Simulation summary

With r2SCAN, we obtain for ZrAuZn (space group P63/mmc) an EFG V_zz (Zr) of -0.66 ×10²¹ V/m², a magnitude of e²qQ/h at the Zr site of 2.79 MHz, a highest zero-field quadrupole resonance frequency of the Zr nuclei of 0.838 MHz, an EFG V_zz (Au) of 27.9 ×10²¹ V/m² and an EFG asymmetry (Au) of 0.00.
Calculations on La4PdAu (space group P4/mcc) with r2SCAN yield an EFG V_zz (Au) of 3.67 ×10²¹ V/m², an EFG asymmetry (Au) of 0.00, a magnitude of e²qQ/h at the Au site of 48.5 MHz and a highest zero-field quadrupole resonance frequency of the Au nuclei of 24.3 MHz.
Calculations on RbHgZnF6 (space group C2/m) with r2SCAN yield an EFG V_zz (Hg) of -8.64 ×10²¹ V/m² and an EFG asymmetry (Hg) of 0.93.
Calculations on Y2Ir4Ge3Si (space group P-4m2) with r2SCAN yield an EFG V_zz (Si) of -1.52 ×10²¹ V/m².
With r2SCAN+rVV10, we obtain for LaIrIn2Bi (space group P4/mmm) an EFG V_zz (La) of -0.11 ×10²¹ V/m², a magnitude of e²qQ/h at the La site of 0.559 MHz, a highest zero-field quadrupole resonance frequency of the La nuclei of 0.120 MHz, an EFG V_zz (Ir) of 60.9 ×10²¹ V/m² and an EFG asymmetry (Ir) of 0.00.
With r2SCAN, we obtain for Ca8CuZn2 (space group C2/m) an EFG V_zz (Cu) of 1.08 ×10²¹ V/m², an EFG asymmetry (Cu) of 0.59, a magnitude of e²qQ/h at the Cu site of 5.74 MHz, a highest zero-field quadrupole resonance frequency of the Cu nuclei of 3.03 MHz, an EFG V_zz (Zn) of -2.50 ×10²¹ V/m² and an EFG asymmetry (Zn) of 0.31.
Calculations on WRhPt (space group I4mm) with r2SCAN yield an EFG V_zz (W) of 1.50 ×10²¹ V/m², an EFG V_zz (Pt) of 5.93 ×10²¹ V/m² and an EFG asymmetry (Pt) of 0.00.
Calculations on Pd2PtSn (space group P4/mmm) with r2SCAN yield an EFG V_zz (Pt) of -19.1 ×10²¹ V/m² and an EFG asymmetry (Pt) of 0.00.